Q: What does r2SCAN+U+rVV10 shifted to the HSE06 gap give for Cl6 Fe1 Hf1 (space group C2/c, #15)?
A: The direct absorption onset at α = 1 μm⁻¹ is 4.11 eV, the calculated absorption onset relative to the band gap is 0.50 eV, the direct absorption onset at α = 10 μm⁻¹ is 4.76 eV, the α_direct at λ = 589 nm is 0.00 per μm and the limiting efficiency of a 0.5-micrometre-thick solar cell based on the direct absorption spectrum is 0.3 %.

Task: estimate the r2SCAN+rVV10 shifted to the HSE06 gap result for C4 Cs1 F9 O3 S1 (space group P2_1, #4).
Answer: direct absorption onset at α = 1 μm⁻¹ 7.83 eV, calculated absorption onset relative to the band gap 0.25 eV, direct absorption onset at α = 10 μm⁻¹ 8.21 eV, α_direct at λ = 589 nm 0.00 per μm and limiting efficiency of a 0.5-micrometre-thick solar cell based on the direct absorption spectrum 0.0 %

Task: estimate the r2SCAN shifted to the HSE06 gap result for KDyW2O8 (space group C2/c) (remark: 4f levels left out).
Answer: direct absorption onset at α = 1 μm⁻¹ 5.31 eV, calculated absorption onset relative to the band gap 0.14 eV, direct absorption onset at α = 10 μm⁻¹ 5.44 eV, α_direct at λ = 589 nm 0.00 per μm and limiting efficiency of a 0.5-micrometre-thick solar cell based on the direct absorption spectrum 0.0 %

Q: What does r2SCAN+rVV10 shifted to the HSE06 gap give for Ac1 Br1 O2 Pb1 (space group I4mm, #107)?
A: The direct absorption onset at α = 1 μm⁻¹ is 4.05 eV, the calculated absorption onset relative to the band gap is 0.55 eV, the direct absorption onset at α = 10 μm⁻¹ is 4.43 eV, the α_direct at λ = 589 nm is 0.00 per μm and the limiting efficiency of a 0.5-micrometre-thick solar cell based on the direct absorption spectrum is 0.0 %.